Simulation summary

When the 10 O atoms (those within 4 Å of the defect) at interstitial H (charge -1; as H on metal; nearest metals Zn at 1.6 Å, Zn at 1.9 Å, Ga at 2.2 Å, Ga at 3.0 Å and Ga at 3.1 Å) in amorphous Ga-Zn mixed oxide with a molar Ga-to-Zn ratio of 1:1 is calculated with DFT-r2SCAN (remark: not checked against measurements; a learned potential made the glass; usually not the lowest form at this charge; without the cell's charged background, about 0.2 eV higher per unit of positive charge), the mean initial-state O 1s binding-energy shift (relative to the same atoms without the defect) is -0.19 eV. When a free-standing (100) slab of monoclinic (P21/c) HfO₂ with 6 cation layers (H₂O adsorbed on both faces, 3 per 27 Å² on each) is calculated with one-shot HSE06 on r2SCAN+rVV10 orbitals and geometries (remark: the same calculation in r2SCAN+rVV10 missed its lab check), the surface energy (mean of both faces, relative to the crystal and free H2O at 0 K) is -0.23 J/m² and the energy change from the bare film (per H2O taken up, negative if favorable) is -1.162 eV.